1. titanium orthosilicate (P2), +1.5% uniaxial strain along [001]: GGA-PBEsol calculated energy band gap 4.03 eV
2. Ba₂CaTi₃O₉ (P-3m1): rigid-ion Morse (force field) min. optical phonon freq. at Γ (imag. as negative) 86.80 cm^-1
3. Ba2CaWO6 (I4/m), -4.5% biaxial strain in the (110) plane: LDA (remark: doubtful) average electron effective mass 0.77 m₀
4. ordered In₀.₄Ga₀.₆P₀.₆As₀.₄ (Cm), -2.25% biaxial strain in the (100) plane: PET-OMAD-S+D3(BJ) (machine-learned potential) strain energy per atom 9.827 meV per atom, mean biaxial stress (tension positive) -3.138 GPa
5. MgCr4O8 (F-43m), no spin: GGA-PBE unit-cell parameter a 7.968 angstrom, ρ 4.730 g/cc, average nearest-neighbour interatomic distance 1.906 angstrom
6. RuCuAl₄ (I422), +1% uniaxial strain along [110]: r²SCAN density of electronic states g(E) within roughly 0.2 eV on either side of the Fermi level 0.480 states/eV per atom
7. Cs2MgH2F2 (I4/mmm), +3% uniaxial strain along [001]: GW (G₀W₀@PBEsol) calculated energy band gap 6.12 eV
8. cadmium(II) sulfide (P-6m2): rSCAN calculated energy band gap 0.00 eV; vs measured: CdS (phase not stated): band gap 2.4 eV (bulk crystal)